{"compound": "WC", "space_group": "P-6m2", "system": "WC-type structure, in shear on (11-22) along [11-2-3], other stresses relaxed", "method": "r²SCAN", "strain energy (at 21% shear strain) [meV/atom]": 399.1, "strain energy (at 24.5% shear strain) [meV/atom]": 522.6, "strain energy (at 28% shear strain) [meV/atom]": 653.8, "strain energy (at 29.8% shear strain) [meV/atom]": 719.9, "strain energy (at 31.5% shear strain) [meV/atom]": 789.0}